formula; space group; system; functional; remark; defect formation energy [eV]
CuPt-ordered In0.5Ga0.5Sb; R3m; neutral point defect Sb_i, relative to the pure elements, supercell of 28 atoms; r2SCAN; -; 2.61
Sn2Zr4CN; P-3m1; neutral point defect Sn_Zr (next to 3 C), relative to the pure elements, supercell of 32 atoms; r2SCAN; -; 4.48
AlCoTaLi; F-43m; neutral point defect Ta_Li, relative to the pure elements, supercell of 32 atoms; r2SCAN; -; 2.50
Al11Co; P-3m1; neutral point defect B_i, 48-site supercell, μ_Co at the Co-rich limit; optB86b-vdW; doubtful: it includes the strain energy of another functional's geometry; 0.98
V6HfP4; P-6m2; neutral point defect v_P (9-fold site), relative to the pure elements, supercell of 33 atoms; r2SCAN; -; 3.86
Ru6WTa; P4/mmm; neutral point defect B_i, relative to the pure elements, supercell of 32 atoms; HSE06; doubtful: it includes the strain energy of another functional's geometry; -2.05
ZnHf2C; P21/m; neutral point defect V_C, relative to the pure elements, supercell of 32 atoms; PBEsol; -; 2.80
In6P3AsSb2; Pm; neutral point defect V_P (site 3 of 3), relative to the pure elements, supercell of 24 atoms; HSE06; doubtful: it includes the strain energy of another functional's geometry; 2.47
NbAuS3; Cmcm; neutral point defect H_i, relative to the pure elements, supercell of 30 atoms; r2SCAN; -; 0.75
AuMn2N; R-3m; neutral point defect V_N, relative to the pure elements, supercell of 28 atoms; MACE-MPA-0 (machine-learned potential); -; 1.21
Au2Ag; Pnma; neutral Au vacancy (site 2 of 2), 24-atom cell, Au-rich; PBEsol; -; 0.88
Pt3Ti2Zr3; P63/mcm; neutral point defect Zr_i, relative to the pure elements, supercell of 32 atoms; PET-MAD-S 1.6 (machine-learned potential); -; 2.56
Al3Ni2CoRu2; R3m; neutral point defect Ru_Al (site 2 of 3), relative to the pure elements, supercell of 32 atoms; HSE06; doubtful: it includes the strain energy of another functional's geometry; 2.63
PtZrHfS6; P3m1; neutral point defect V_S (site 6 of 6), relative to the pure elements, supercell of 36 atoms; r2SCAN+rVV10; doubtful: it includes the strain energy of another functional's geometry; 4.09
Sc3LaO6; R3; neutral point defect V_La, relative to the pure elements, supercell of 40 atoms; r2SCAN; -; 13.02
In6NAs5; Cm; neutral point defect V_In (site 2 of 4), relative to the pure elements, supercell of 36 atoms; PET-OMAD-S+D3(BJ) (machine-learned potential); -; 2.89
GaBAsSb; Pmm2; neutral point defect Sb_Ga, relative to the pure elements, supercell of 32 atoms; r2SCAN; -; 2.84
Au2ScMg; Fm-3m; neutral point defect Mg_Au, relative to the pure elements, supercell of 64 atoms; PBEsol; doubtful; 1.21
In3Al3P2Sb4; P1; neutral P vacancy (next to 2 Al and 2 In), 24-atom cell, from the pure elements; PBEsol; doubtful; 2.03
TiZrSe3Te; P3m1; neutral point defect V_Te, relative to the pure elements, supercell of 54 atoms; r2SCAN+D3(BJ); -; 2.01
Sc3Ga3Al2N8; Cmm2; neutral Ga vacancy (site 2 of 2), 32-atom cell, from the pure elements; r2SCAN+D3(BJ); -; 7.34
Pd2Sc3Ge4; C2/m; neutral point defect H_i, relative to the pure elements, supercell of 27 atoms; HSE06; doubtful: it includes the strain energy of another functional's geometry; 0.36
Co7Ge2Si2; P3m1; neutral O interstitial, 33-atom cell, from the pure elements; PBEsol; -; -1.49
Al4CuCo3; P4/mmm; neutral point defect V_Al (13-fold site), relative to the pure elements, supercell of 32 atoms; PET-OMat-S (machine-learned potential); -; 2.28